Calculated properties

scalar-relativistic CCSD(T) gives an isolated system of one neutral silicon atom and one neutral bromine atom (state: lowest found, energy reference: free atoms) (remark: not checked against measurements) an interaction energy (1.1 Å apart) of 63.05 eV, an interaction energy (1.2 Å apart) of 41.64 eV, an interaction energy (1.3 Å apart) of 26.47 eV, an interaction energy (1.4 Å apart) of 15.93 eV, an interaction energy (1.5 Å apart) of 8.765 eV and an interaction energy (1.6 Å apart) of 3.976 eV.
scalar-relativistic CCSD(T) gives an isolated system of one neutral sulfur atom and one neutral osmium atom (state: lowest found, energy reference: free atoms) (remark: not checked against measurements; lacks spin-orbit coupling, which matters here) an interaction energy (1 Å apart) of 124.9 eV, an interaction energy (1.1 Å apart) of 76.78 eV, an interaction energy (1.2 Å apart) of 45.97 eV, an interaction energy (1.3 Å apart) of 26.62 eV, an interaction energy (1.4 Å apart) of 14.33 eV and an interaction energy (1.5 Å apart) of 6.549 eV.
scalar-relativistic MP2 gives an isolated system of one neutral hydrogen atom and one neutral chlorine atom (state: lowest found, energy reference: free atoms) (remark: not checked against measurements) an interaction energy (0.05 Å apart) of 3523.2 eV, an interaction energy (0.07 Å apart) of 2260.0 eV, an interaction energy (0.1 Å apart) of 1353.6 eV, an interaction energy (0.125 Å apart) of 954.8 eV, an interaction energy (0.15 Å apart) of 705.8 eV and an interaction energy (0.2 Å apart) of 427.4 eV.
scalar-relativistic Hartree-Fock gives an isolated system of one neutral zinc atom and one neutral thallium atom (state: lowest found, energy reference: free atoms) (remark: not checked against measurements) an interaction energy (0.8 Å apart) of 519.8 eV, an interaction energy (0.9 Å apart) of 324.3 eV and an interaction energy (1 Å apart) of 208.1 eV.
scalar-relativistic PBE0 gives an isolated system of one neutral carbon atom and one neutral lanthanum atom (state: lowest found, energy reference: free atoms) (remark: not checked against measurements) an interaction energy (1 Å apart) of 55.77 eV, an interaction energy (1.1 Å apart) of 32.44 eV, an interaction energy (1.2 Å apart) of 17.46 eV, an interaction energy (1.3 Å apart) of 8.081 eV, an interaction energy (1.4 Å apart) of 2.335 eV and an interaction energy (1.5 Å apart) of -1.146 eV.
scalar-relativistic PBE0 predicts that an isolated pair of neutral Sb and W atoms (lowest electronic state found, relative to the separate atoms) (remark: not checked against measurements) has an interaction energy (0.9 Å apart) of 457.5 eV and an interaction energy (1 Å apart) of 290.8 eV.
scalar-relativistic LDA predicts that an isolated system of one neutral selenium atom and one neutral krypton atom (state: lowest found, energy reference: free atoms) (remark: not checked against measurements) has an interaction energy (3.5 Å apart) of -0.093 eV.
scalar-relativistic ωB97M-V gives an isolated system of one neutral neon atom and one neutral rubidium atom (state: lowest found, energy reference: free atoms) (remark: not checked against measurements) an interaction energy (0.2 Å apart) of 7141.3 eV, an interaction energy (0.25 Å apart) of 4510.9 eV, an interaction energy (0.3 Å apart) of 2963.2 eV, an interaction energy (0.35 Å apart) of 2018.7 eV, an interaction energy (0.4 Å apart) of 1425.5 eV and an interaction energy (0.45 Å apart) of 1041.2 eV.
scalar-relativistic PBE0 gives an isolated system of one neutral copper atom and one neutral antimony atom (state: lowest found, energy reference: free atoms) (remark: not checked against measurements) an interaction energy (1.3 Å apart) of 39.37 eV, an interaction energy (1.4 Å apart) of 24.51 eV, an interaction energy (1.5 Å apart) of 14.99 eV, an interaction energy (1.6 Å apart) of 8.806 eV, an interaction energy (1.8 Å apart) of 2.129 eV and an interaction energy (2 Å apart) of -0.656 eV.
scalar-relativistic PBE0 gives an isolated system of one neutral helium atom and one neutral sulfur atom (state: lowest found, energy reference: free atoms) (remark: not checked against measurements) an interaction energy (0.25 Å apart) of 536.4 eV, an interaction energy (0.3 Å apart) of 382.8 eV, an interaction energy (0.35 Å apart) of 281.2 eV, an interaction energy (0.4 Å apart) of 208.2 eV, an interaction energy (0.45 Å apart) of 154.5 eV and an interaction energy (0.5 Å apart) of 114.8 eV.
scalar-relativistic LDA predicts that an isolated system of one neutral argon atom and one neutral cobalt atom (state: lowest found, energy reference: free atoms) (remark: not checked against measurements) has an interaction energy (1.8 Å apart) of 0.775 eV, an interaction energy (2 Å apart) of 0.375 eV, an interaction energy (2.2 Å apart) of -0.003 eV, an interaction energy (2.4 Å apart) of -0.115 eV, an interaction energy (2.6 Å apart) of -0.134 eV and an interaction energy (2.8 Å apart) of -0.124 eV.
scalar-relativistic PBE0 predicts that an isolated system of one neutral carbon atom and one neutral nitrogen atom (state: lowest found, energy reference: free atoms) (remark: not checked against measurements) has an interaction energy (0.25 Å apart) of 660.5 eV, an interaction energy (0.3 Å apart) of 444.1 eV, an interaction energy (0.35 Å apart) of 314.6 eV, an interaction energy (0.4 Å apart) of 232.4 eV, an interaction energy (0.45 Å apart) of 175.0 eV and an interaction energy (0.5 Å apart) of 129.9 eV.
scalar-relativistic PBE0 predicts that an isolated pair of neutral Ti and Br atoms (lowest electronic state found, relative to the separate atoms) (remark: not checked against measurements) has an interaction energy (1.2 Å apart) of 51.45 eV, an interaction energy (1.3 Å apart) of 33.37 eV, an interaction energy (1.4 Å apart) of 20.92 eV, an interaction energy (1.5 Å apart) of 12.50 eV, an interaction energy (1.6 Å apart) of 6.764 eV and an interaction energy (1.8 Å apart) of 0.288 eV.
scalar-relativistic MP2 predicts that an isolated pair of neutral Mo and Tl atoms (lowest electronic state found, relative to the separate atoms) (remark: not checked against measurements; lacks spin-orbit coupling, which matters here) has an interaction energy (1.1 Å apart) of 183.0 eV, an interaction energy (1.2 Å apart) of 121.0 eV, an interaction energy (1.3 Å apart) of 81.38 eV, an interaction energy (1.4 Å apart) of 55.33 eV, an interaction energy (1.5 Å apart) of 37.72 eV and an interaction energy (1.6 Å apart) of 25.17 eV.
scalar-relativistic ωB97M-V predicts that an isolated system of one neutral copper atom and one neutral tungsten atom (state: lowest found, energy reference: free atoms) (remark: not checked against measurements; lacks spin-orbit coupling, which matters here) has an interaction energy (1 Å apart) of 147.0 eV, an interaction energy (1.1 Å apart) of 89.90 eV, an interaction energy (1.2 Å apart) of 55.31 eV, an interaction energy (1.3 Å apart) of 34.21 eV, an interaction energy (1.4 Å apart) of 21.20 eV and an interaction energy (1.5 Å apart) of 13.03 eV.
scalar-relativistic Hartree-Fock predicts that an isolated system of one neutral bromine atom and one neutral technetium atom (state: lowest found, energy reference: free atoms) (remark: not checked against measurements) has an interaction energy (1.3 Å apart) of 52.17 eV, an interaction energy (1.4 Å apart) of 34.50 eV, an interaction energy (1.5 Å apart) of 22.31 eV, an interaction energy (1.6 Å apart) of 14.15 eV, an interaction energy (1.8 Å apart) of 4.952 eV and an interaction energy (2 Å apart) of 0.358 eV.